Calculated properties

Formula & Space group & Functional & Bulk modulus [GPa] \\
\hline
MnVO₃-II & - & r2SCAN+U & 198 \\
Li₂CuAlSi₂ & P4̄m2 & r²SCAN & 67 \\
Zn₃MnO₄ & Pmn2₁ & r2SCAN+U & 142 \\
Sc₃HfN₄ & C2/m & r²SCAN & 229 \\